Relaxed structures from a DFT study of these cases, among others:
- the reaction 1/2 I2(g) → I(surface) on initially bare 4H-SiC(11-20), after adsorbing 1.9 I per nm²
- the reaction I(g) → I(surface) on initially bare 4H-SiC(11-20), after adsorbing 1.9 I per nm²
- the reaction HI(g) → I(surface) + 1/2 H2(g) on initially bare 4H-SiC(11-20), after adsorbing 1.9 I per nm²
- the removal of one surface atom as SiI(g) on initially bare 4H-SiC(11-20), after adsorbing 1.9 I per nm²
- the removal of one surface atom as Si(g) on bare 4H-SiC(11-20)
- the reaction 1/2 I2(g) → I(surface) on initially bare 4H-SiC(11-20), after adsorbing 3.7 I per nm²
- the reaction I(g) → I(surface) on initially bare 4H-SiC(11-20), after adsorbing 3.7 I per nm²
- the reaction HI(g) → I(surface) + 1/2 H2(g) on initially bare 4H-SiC(11-20), after adsorbing 3.7 I per nm²

They can include metastable forms and reference structures, such as a clean host or a free molecule. Learned potentials proposed many of the starting structures, and made any amorphous part.

The surface at one coverage (C56I2Si56), relaxed in r2SCAN+rVV10 with the first 48 atoms held:
114
Lattice="10.6518 0 0 0 10.0683 0 0 0 29" pbc="T T F"
C 5.323 3.176 2
C 10.648 3.176 2
C 0.009 8.21 2
C 5.334 8.21 2
C 3.58 0.685 2.093
C 8.906 0.686 2.093
C 1.751 5.72 2.093
C 7.077 5.72 2.093
Si 0.177 4.915 2.233
Si 5.503 4.915 2.233
Si 5.154 9.95 2.233
Si 10.48 9.95 2.233
Si 3.742 2.418 2.278
Si 9.068 2.418 2.278
Si 1.589 7.452 2.278
Si 6.915 7.453 2.278
Si 2.654 0.008 3.533
Si 7.98 0.009 3.532
C 0.896 0.635 3.545
C 6.222 0.635 3.545
Si 0.884 2.519 3.497
Si 6.21 2.519 3.497
Si 2.677 5.043 3.533
Si 8.003 5.043 3.533
C 4.435 5.669 3.545
C 9.761 5.669 3.545
Si 4.447 7.553 3.497
Si 9.773 7.553 3.497
C 2.646 3.164 3.559
C 7.971 3.164 3.558
C 2.685 8.198 3.559
C 8.011 8.198 3.559
C 3.536 0.614 5.109
C 8.862 0.615 5.109
Si 3.553 2.506 5.117
Si 8.879 2.507 5.117
C 0.009 3.133 5.095
C 5.335 3.133 5.095
Si 0.018 5.021 5.114
Si 5.344 5.021 5.114
C 1.795 5.648 5.109
C 7.121 5.649 5.109
Si 1.778 7.54 5.117
Si 7.104 7.542 5.118
C 5.322 8.167 5.095
C 10.648 8.167 5.095
Si 5.313 10.055 5.114
Si 10.639 10.055 5.114
C 0.885 0.617 6.645
C 6.215 0.617 6.641
Si 0.883 2.512 6.639
Si 6.209 2.511 6.641
C 2.658 3.144 6.647
C 7.985 3.144 6.642
Si 2.663 5.032 6.649
Si 7.998 5.033 6.645
C 4.443 5.65 6.644
Si 4.449 7.545 6.645
Si 9.777 7.543 6.649
C 2.672 8.176 6.645
C 8.001 8.177 6.644
Si 2.663 10.062 6.642
Si 7.991 10.061 6.641
C 9.774 5.649 6.657
C 3.542 0.613 8.172
C 8.87 0.611 8.175
Si 3.558 2.505 8.169
Si 8.873 2.499 8.163
C 5.337 3.135 8.19
C 10.643 3.148 8.191
Si 0.01 5.042 8.217
Si 5.342 5.025 8.176
C 1.788 5.648 8.182
C 7.124 5.648 8.178
Si 1.78 7.538 8.178
Si 7.112 7.539 8.174
C 5.33 8.165 8.192
C 10.65 8.159 8.202
Si 10.644 10.045 8.179
Si 5.318 10.052 8.17
C 0.904 0.641 9.724
C 6.238 0.633 9.734
Si 0.906 2.506 9.696
C 2.643 3.166 9.733
C 7.969 3.174 9.713
C 4.415 5.665 9.736
C 2.696 8.192 9.723
C 8.023 8.192 9.735
Si 2.664 10.066 9.746
Si 7.99 10.066 9.744
Si 6.201 2.515 9.784
Si 2.65 5.054 9.767
Si 8.006 5.059 9.759
C 9.777 5.646 9.8
Si 4.452 7.549 9.789
Si 9.792 7.556 9.824
Si 3.742 2.404 11.008
Si 8.962 2.398 11.023
Si 5.48 4.915 11.042
Si 1.631 7.458 11.044
Si 6.912 7.452 11.007
Si 5.168 9.941 11.038
Si 10.543 10.001 11.128
C 3.602 0.668 11.17
C 8.91 0.677 11.178
C 1.75 5.719 11.206
C 7.042 5.721 11.166
C 5.318 3.171 11.28
C 10.629 3.171 11.259
C 5.337 8.208 11.287
C 0.056 8.251 11.284
Si 0.073 5.067 11.357
I 0.871 2.128 12.937
I 9.701 5.517 13.57

The surface at one coverage (C56I4Si56), relaxed in r2SCAN+rVV10 with the first 48 atoms held:
116
Lattice="10.6518 0 0 0 10.0683 0 0 0 29" pbc="T T F"
C 5.323 3.176 2
C 10.648 3.176 2
C 0.009 8.21 2
C 5.334 8.21 2
C 3.58 0.685 2.093
C 8.906 0.686 2.093
C 1.751 5.72 2.093
C 7.077 5.72 2.093
Si 0.177 4.915 2.233
Si 5.503 4.915 2.233
Si 5.154 9.95 2.233
Si 10.48 9.95 2.233
Si 3.742 2.418 2.278
Si 9.068 2.418 2.278
Si 1.589 7.452 2.278
Si 6.915 7.453 2.278
Si 2.654 0.008 3.533
Si 7.98 0.009 3.532
C 0.896 0.635 3.545
C 6.222 0.635 3.545
Si 0.884 2.519 3.497
Si 6.21 2.519 3.497
Si 2.677 5.043 3.533
Si 8.003 5.043 3.533
C 4.435 5.669 3.545
C 9.761 5.669 3.545
Si 4.447 7.553 3.497
Si 9.773 7.553 3.497
C 2.646 3.164 3.559
C 7.971 3.164 3.558
C 2.685 8.198 3.559
C 8.011 8.198 3.559
C 3.536 0.614 5.109
C 8.862 0.615 5.109
Si 3.553 2.506 5.117
Si 8.879 2.507 5.117
C 0.009 3.133 5.095
C 5.335 3.133 5.095
Si 0.018 5.021 5.114
Si 5.344 5.021 5.114
C 1.795 5.648 5.109
C 7.121 5.649 5.109
Si 1.778 7.54 5.117
Si 7.104 7.542 5.118
C 5.322 8.167 5.095
C 10.648 8.167 5.095
Si 5.313 10.055 5.114
Si 10.639 10.055 5.114
C 0.889 0.617 6.642
C 6.215 0.617 6.642
Si 0.884 2.511 6.636
Si 6.209 2.511 6.636
C 2.657 3.144 6.646
C 7.983 3.144 6.646
Si 2.666 5.034 6.648
Si 7.992 5.035 6.648
Si 4.452 7.542 6.648
Si 9.778 7.542 6.648
C 2.675 8.175 6.643
C 8.001 8.175 6.643
Si 2.666 10.058 6.64
Si 7.992 10.059 6.639
C 4.446 5.648 6.655
C 9.772 5.648 6.655
C 3.551 0.611 8.167
C 8.877 0.611 8.167
Si 3.551 2.497 8.163
Si 8.877 2.497 8.163
C 5.318 3.149 8.188
C 10.644 3.149 8.189
Si 0.006 5.046 8.217
Si 5.332 5.046 8.217
C 1.789 5.646 8.177
C 7.114 5.646 8.177
Si 1.788 7.536 8.177
Si 7.114 7.536 8.177
C 0.007 8.158 8.196
C 5.332 8.158 8.196
Si 5.325 10.043 8.172
Si 10.65 10.043 8.172
C 0.923 0.641 9.717
C 6.249 0.641 9.717
Si 0.895 2.507 9.693
Si 6.221 2.506 9.693
C 2.642 3.174 9.722
C 7.968 3.174 9.722
C 2.707 8.188 9.721
C 8.033 8.188 9.721
Si 2.679 10.057 9.736
Si 8.005 10.057 9.736
Si 2.652 5.069 9.765
Si 7.978 5.068 9.765
C 4.428 5.645 9.786
C 9.754 5.645 9.786
Si 4.467 7.552 9.811
Si 9.793 7.552 9.812
Si 3.631 2.381 11.037
Si 8.956 2.381 11.037
Si 1.628 7.456 11.034
Si 6.954 7.456 11.034
Si 5.223 9.979 11.089
Si 10.549 9.979 11.089
C 3.613 0.655 11.159
C 8.939 0.655 11.159
C 1.713 5.723 11.17
C 7.039 5.722 11.171
C 5.291 3.181 11.253
C 10.617 3.181 11.253
Si 0.044 5.078 11.337
Si 5.37 5.078 11.338
C 0.055 8.241 11.274
C 5.381 8.241 11.274
I 0.935 2.225 12.932
I 6.262 2.225 12.932
I 4.374 5.531 13.568
I 9.695 5.533 13.565

The surface at one coverage (C56I8Si56), relaxed in r2SCAN+rVV10 with the first 48 atoms held:
120
Lattice="10.6518 0 0 0 10.0683 0 0 0 29" pbc="T T F"
C 5.323 3.176 2
C 10.648 3.176 2
C 0.009 8.21 2
C 5.334 8.21 2
C 3.58 0.685 2.093
C 8.906 0.686 2.093
C 1.751 5.72 2.093
C 7.077 5.72 2.093
Si 0.177 4.915 2.233
Si 5.503 4.915 2.233
Si 5.154 9.95 2.233
Si 10.48 9.95 2.233
Si 3.742 2.418 2.278
Si 9.068 2.418 2.278
Si 1.589 7.452 2.278
Si 6.915 7.453 2.278
Si 2.654 0.008 3.533
Si 7.98 0.009 3.532
C 0.896 0.635 3.545
C 6.222 0.635 3.545
Si 0.884 2.519 3.497
Si 6.21 2.519 3.497
Si 2.677 5.043 3.533
Si 8.003 5.043 3.533
C 4.435 5.669 3.545
C 9.761 5.669 3.545
Si 4.447 7.553 3.497
Si 9.773 7.553 3.497
C 2.646 3.164 3.559
C 7.971 3.164 3.558
C 2.685 8.198 3.559
C 8.011 8.198 3.559
C 3.536 0.614 5.109
C 8.862 0.615 5.109
Si 3.553 2.506 5.117
Si 8.879 2.507 5.117
C 0.009 3.133 5.095
C 5.335 3.133 5.095
Si 0.018 5.021 5.114
Si 5.344 5.021 5.114
C 1.795 5.648 5.109
C 7.121 5.649 5.109
Si 1.778 7.54 5.117
Si 7.104 7.542 5.118
C 5.322 8.167 5.095
C 10.648 8.167 5.095
Si 5.313 10.055 5.114
Si 10.639 10.055 5.114
C 0.892 0.619 6.63
Si 0.896 2.514 6.638
Si 6.209 2.504 6.638
C 7.989 3.141 6.631
Si 7.997 5.025 6.627
C 4.439 5.653 6.63
Si 4.435 7.548 6.638
Si 9.774 7.538 6.638
C 7.995 8.176 6.631
Si 7.986 10.06 6.627
C 6.207 0.611 6.663
C 2.667 3.143 6.671
Si 2.663 5.033 6.657
C 9.776 5.645 6.663
C 2.664 8.177 6.671
Si 2.668 10.067 6.657
C 8.877 0.612 8.13
Si 8.895 2.495 8.144
C 7.106 5.646 8.13
Si 7.088 7.529 8.144
C 3.537 0.618 8.198
Si 3.543 2.509 8.236
C 0.021 3.143 8.195
C 5.317 3.135 8.191
Si 0.03 5.03 8.22
Si 5.328 5.027 8.156
C 1.795 5.652 8.198
Si 1.788 7.543 8.236
C 0.015 8.169 8.192
C 5.31 8.178 8.195
Si 0.003 10.061 8.156
Si 5.301 10.065 8.22
C 7.971 3.163 9.632
C 8.012 8.197 9.632
Si 7.977 0.007 9.681
C 0.932 0.632 9.678
Si 0.919 2.501 9.726
Si 6.232 2.49 9.699
Si 8.006 5.041 9.681
C 4.399 5.666 9.678
Si 4.412 7.536 9.726
Si 9.751 7.525 9.699
Si 2.708 0.038 9.809
C 6.203 0.588 9.804
C 2.681 3.177 9.846
Si 2.623 5.072 9.809
C 9.78 5.622 9.804
C 2.65 8.211 9.846
Si 10.507 0.082 11.062
C 8.858 0.687 11.071
Si 8.836 2.424 11.059
Si 5.476 5.116 11.062
C 7.125 5.721 11.071
Si 7.147 7.458 11.059
C 3.636 0.714 11.226
C 5.429 3.272 11.238
C 1.695 5.748 11.226
C 10.554 8.306 11.238
Si 3.692 2.481 11.341
C 10.572 3.086 11.256
Si 1.639 7.515 11.341
C 5.412 8.121 11.256
Si 0.097 4.966 11.382
Si 5.234 10 11.382
I 0.625 1.711 12.897
I 6.916 3.165 12.884
I 4.706 6.746 12.897
I 9.067 8.2 12.884
I 3.365 3.592 13.765
I 1.966 8.626 13.766
I 10.032 4.976 13.863
I 5.952 10.01 13.863

The surface at one coverage (C56I12Si56), relaxed in r2SCAN+rVV10 with the first 48 atoms held:
124
Lattice="10.6518 0 0 0 10.0683 0 0 0 29" pbc="T T F"
C 5.323 3.176 2
C 10.648 3.176 2
C 0.009 8.21 2
C 5.334 8.21 2
C 3.58 0.685 2.093
C 8.906 0.686 2.093
C 1.751 5.72 2.093
C 7.077 5.72 2.093
Si 0.177 4.915 2.233
Si 5.503 4.915 2.233
Si 5.154 9.95 2.233
Si 10.48 9.95 2.233
Si 3.742 2.418 2.278
Si 9.068 2.418 2.278
Si 1.589 7.452 2.278
Si 6.915 7.453 2.278
Si 2.654 0.008 3.533
Si 7.98 0.009 3.532
C 0.896 0.635 3.545
C 6.222 0.635 3.545
Si 0.884 2.519 3.497
Si 6.21 2.519 3.497
Si 2.677 5.043 3.533
Si 8.003 5.043 3.533
C 4.435 5.669 3.545
C 9.761 5.669 3.545
Si 4.447 7.553 3.497
Si 9.773 7.553 3.497
C 2.646 3.164 3.559
C 7.971 3.164 3.558
C 2.685 8.198 3.559
C 8.011 8.198 3.559
C 3.536 0.614 5.109
C 8.862 0.615 5.109
Si 3.553 2.506 5.117
Si 8.879 2.507 5.117
C 0.009 3.133 5.095
C 5.335 3.133 5.095
Si 0.018 5.021 5.114
Si 5.344 5.021 5.114
C 1.795 5.648 5.109
C 7.121 5.649 5.109
Si 1.778 7.54 5.117
Si 7.104 7.542 5.118
C 5.322 8.167 5.095
C 10.648 8.167 5.095
Si 5.313 10.055 5.114
Si 10.639 10.055 5.114
C 6.219 0.639 6.62
Si 6.221 2.52 6.649
Si 2.664 5.027 6.646
Si 8.015 5.026 6.64
C 4.436 5.647 6.628
Si 4.438 7.548 6.623
Si 9.775 7.549 6.642
C 2.656 8.161 6.634
C 8.004 8.169 6.628
Si 2.653 10.05 6.63
Si 7.984 10.053 6.634
C 0.874 0.619 6.651
Si 0.882 2.515 6.661
C 2.658 3.148 6.662
C 8.005 3.141 6.678
C 9.795 5.649 6.666
C 3.503 0.626 8.141
Si 5.367 5.052 8.139
C 7.13 5.646 8.144
C 5.371 8.197 8.09
Si 10.599 10.043 8.146
Si 5.306 10.061 8.117
C 8.838 0.602 8.186
Si 3.556 2.483 8.187
Si 8.868 2.485 8.248
C 5.339 3.134 8.232
Si 0.006 5.017 8.224
C 1.797 5.632 8.242
Si 1.817 7.545 8.24
Si 7.119 7.553 8.197
C 0.018 8.158 8.218
C 10.651 3.143 8.252
Si 2.874 5.014 9.635
C 4.569 5.774 9.688
Si 9.631 7.515 9.668
Si 4.463 7.864 9.683
C 7.968 8.119 9.699
C 2.702 8.171 9.654
Si 2.629 9.946 9.718
Si 7.957 9.911 9.731
C 6.193 0.511 9.792
C 0.859 0.675 9.796
Si 6.214 2.441 9.797
Si 0.908 2.595 9.805
C 2.713 3.133 9.803
C 7.988 3.103 9.833
Si 7.848 5.002 9.755
C 9.71 5.631 9.786
C 5.032 9.839 10.431
C 10.435 0.395 10.663
C 3.959 0.524 10.792
C 9.191 0.711 10.924
Si 5.741 5.106 10.976
Si 3.669 2.302 11.263
Si 8.876 2.449 11.418
C 5.361 3.232 11.35
Si 10.388 5.011 11.383
C 0.017 3.184 11.473
I 0.103 8.36 11.791
I 2.157 5.718 11.947
I 5.505 6.893 12.694
C 2.677 2.002 12.801
Si 6.222 2.816 12.915
C 7.968 2.598 13.041
Si 1.108 2.788 13.005
I 8.953 5.826 13.18
I 5.581 0.315 13.553
Si 3.207 0.859 14.077
I 10.526 0.973 14.439
I 2.483 8.526 14.429
Si 8.425 2.317 14.763
I 5.208 3.944 14.821
I 1.269 4.398 14.976
I 7.609 0.576 16.427
I 3.188 1.381 16.52
I 8.624 4.088 16.493
